At the DFT (r2SCAN) level, the (010) surface of CaLa2ZrO6 (space group P21/c) (9.0 Å film) shows an E_surf of 1.10 J m⁻². At the MGGAC level, Ga5AlP5As (space group #1) shows a computed largest energy gap near the Fermi level of 1.286 eV and a computed energy gap between occupied and unoccupied states of 1.286 eV. According to HSE12s, the (10-10) surface plane of Ti2Al (space group #194) (7.8 Å film) (remark: doubtful: it includes the strain energy of another functional's geometry) has an E_surf of 2.52 J m⁻². According to DFT (PBEsol), the Y_Ni⁰ defect (site 1 of 3) in Y2Ni4AuAs3 (space group #115) (30-atom cell) has a density of states within about 0.4 eV of the Fermi energy of 0.507 states/eV per atom. At the DFT (PBEsol) level, the (100) surface plane of HfCoSi (space group #139) (7.4 Å film) shows an E_surf of 2.66 J m⁻². According to DD-RSH-CAM, the Au_Cd defect (site 1 of 3) in ordered Cd0.75Hg0.25Se (space group #6) (1 in 12) (remark: doubtful) has a net spin magnetization integrated over the cell of 1 Bohr magnetons. According to HSE12s+SOC, Rb2CuTaS4 (space group #70) has a computed lowest direct bandgap of 3.623 eV. At the hybrid DFT (HSE06) level, the Zr_Ta defect (site 2 of 4) in Ta4V5WC5 (space group #156) (8.33% Zr) shows a density of states within about 0.4 eV of the Fermi energy of 0.314 states/eV per atom.